DFT results

compound; functional; d(Ti–N) at the transition state for the bond being cleaved [Å]; TS imaginary mode frequency with a frozen slab (absolute value) [cm-1]; net atomic Bader charges summed over the adsorbate in the transition state [e]; ΔZPE‡ (forward) [eV]
scission of surface-bound Ti(NH2)I2 into surface-bound TiI2 and NH2 on the N/Ti termination of TiN(100); rev-vdW-DF2; 3.05; 90; -0.53; -0.01